| Compound | Space group | Case | Functional | Remark | Result | experimental value |
|---|---|---|---|---|---|---|
| cubic MgZnIn | F-43m | - | DFT-HSE06 | without LO-TO splitting | top optical phonon 200 cm-1 | - |
| orthorhombic AlBN2 | Pmn21 | - | DFT-HSE06 | - | calculated smallest direct gap 6.018 eV | - |
| Mg2GeSe4 | I-42m | - | DFT-PBEsol | - | lowest optical phonon at the zone centre (negative if imaginary) 59.93 cm⁻¹; mean electronic relative permittivity 5.654; long-wavelength refractive index (mean over directions) 2.378; birefringence (extraordinary less ordinary index) 0.022 | - |
| Nb2AlC | R-3m | +3% biaxial strain in the (0001) plane | r2SCAN+D3(BJ) | - | volume 15.1 Å³/atom | - |
| cubic NaCaP | F-43m | - | DFT-PBEsol | - | bulk modulus 40 GPa | - |
| orthorhombic Nb2Co3Al | Cmmm | - | PET-OMat-S (machine-learned potential) | - | volume 13.5 Å³/atom | - |
| hexagonal CrSn2 | P6222 | - | SevenNet-l3i5 (machine-learned potential) | not the ground state | shear modulus (Hill average) 15.65 GPa; Young's modulus (Hill average) 42.68 GPa; elastic constant C11 71.06 GPa; elastic constant C12 41.78 GPa; elastic constant C13 35.05 GPa; elastic constant C33 108.0 GPa | - |
| TiAuAl | Cmcm | - | DFT-HSE06 | - | volume 16.2 Å³/atom | - |
| Ba2Rh2Zn | R-3m | -2.4% biaxial strain in the (0001) plane, other dimensions held | DFT-r2SCAN | - | lowest optical phonon at the zone centre (negative if imaginary) 28.03 cm⁻¹ | - |
| tetragonal Ti2VPt | P4/mmm | - | OFR2 | - | energy of formation -0.54 eV/atom | - |
| tetragonal Ca2CuO2F2 | I4/mmm | - | r2SCAN+rVV10 | - | density of states within about 0.2 eV of the Fermi level 0.104 states/eV per atom | - |
| monoclinic KLa2RuO6 | C2/m | - | DFT-PBEsol | not the ground state; without LO-TO splitting | top optical phonon 674 cm-1 | - |
| PbCl2-type CaF2 | - | - | DFT-PBEsol | - | bulk modulus 78 GPa | bulk modulus = 74 GPa (α-PbCl2 type, high-pressure phase, zero-pressure value from equation of state, bulk material) |
| monoclinic Cu2CdGeSeTe3 | Cm | (001) biaxial strain, ε = +0.75% | DFT-HSE06 | - | volume 27.6 Å³/atom | - |
| trigonal Rh2In3 | P-3m1 | [0001] axis strained uniaxially by -0.8% | HISS | without LO-TO splitting | top optical phonon 204 cm-1 | - |
| monoclinic ScSi2 | P21/m | - | DFT-PBEsol | - | density of states within about 0.4 eV of the Fermi level 0.394 states/eV per atom | - |